Simulation summary

monoclinic InAl2Se3 in C2/m, no. 12 | rVV10 | calculated min. direct gap 1.251 eV
Ca2PF in Pmmn | HSE06 | calculated min. direct gap 1.947 eV